## HfGeO4 (I4_1/a, No. 88)
r2SCANh results
net magnetization: 0.00 μB per atom